Simulation summary

At the GGA-PBEsol level, trigonal Si3CGe2 (No. 156) (-0.5% (10-10) biaxial strain) shows a cell length c of 9.034 Å, a calculated density of 3.886 g cm⁻³, a mean nearest-neighbour (NN) spacing of 2.141 Å, a shortest Ge–X distance (X in the first shell) of 2.296 Å, a maximum first-shell bond length around germanium of 2.368 Å and a lattice strain perpendicular to the (10-10) planes of 0.376 %.